Simulation summary

anatase O2Ti in I41/amd, Cu_Ti, charge 0, spin 3/2, about C2v symmetry, nucleus: Ti with 6 O at 1.88 to 1.98 Å, 3.75 Å from the atom with the most spin, mean of 2 alike
functional: PBEsol on HSE06 geometries
remark: hardly checked against measurements for such a metal; a lower, rearranged state exists
isotropic HFCC of titanium-47: -1.09 MHz
anisotropic HFCC b(⁴⁷Ti) in A∥ = A_iso + 2b: -0.45 MHz